Crystal  System  Theory  Remark  Adsorption energy before reaction (negative if bound) [eV]  Reaction energy (from the separated reactants to the separated products) [eV]  Reaction energy (from the separated reactants to the adsorbed products, before desorption) [eV]  Desorption energy of the gaseous product [eV]
α-cristobalite SiO2(101) with 4.9 single silanols per nm²  reaction O-Sb(NMe2)2* + H2S → O-Sb(NMe2)(SH)* + HNMe2 (co-reactant's ligand exchange; following O-H* + Sb(NMe2)3 → O-Sb(NMe2)2* + HNMe2; the grafted Sb is bonded to one O of the surface), 1.63 nm² cell  ωB97M-V//r2SCAN+rVV10  not checked against measurements  -0.39  -0.38  -0.76  0.39